Computed values

| compound | space group | functional | result |
|---|---|---|---|
| Zr3CoIr2ZnAl2 | Amm2, no. 38 | r2SCAN | absolute value of eQV_zz/h at the zinc nucleus 4.69 MHz; highest-frequency Zn NQR line 1.34 MHz; electric field gradient V_zz at Al 0.77 ×10²¹ V/m²; η_Q(Al) 0.23; absolute value of eQV_zz/h at the aluminum nucleus 2.72 MHz; highest-frequency Al NQR line 0.808 MHz |
| CaB5O8(OH)·H2O | P21/c | r2SCAN+rVV10 | average Bader charge of Ca 1.69 e; average Bader charge of H 0.63 e; average Bader charge of B 2.43 e; average Bader charge of O -1.57 e |
| Na3Sc2UTe6 | C2/m, no. 12 | r2SCAN+rVV10 | VBM-referenced center of mass of the occupied Te 5s partial DOS -11.32 eV; tellurium 5p occupation number per atom 4.8; VBM-referenced center of mass of the occupied Te 5p partial DOS -2.91 eV |
| GaCrF5 | C2/c, no. 15 | r2SCAN+U | mass per unit volume 4.02 g/cc |
| LiEu2(CN2)Br3 | Fd-3m | r2SCAN | B_0 42 GPa |
| Zr4AuGa3 | Pmm2, no. 25 | r2SCAN | Fermi-level DOS including spin-orbit effects 0.79 per eV per atom |
| Ni9CuAl2 | P4/mmm, no. 123 | r2SCAN | elastic shear modulus 93.8 GPa; modulus of elasticity 244 GPa; Poisson's ratio 0.30; mass per unit volume 8.21 g/cc; inverse volume compressibility 203 GPa; elastic anisotropy index Aᵁ 1.4 |
| Cs8Sb2S | Immm, no. 71 | r2SCAN+rVV10 | closest Cs–S contact distance 3.41 Å; NN Cs–Cs separation 3.78 Å; closest Cs–Sb contact distance 3.87 Å |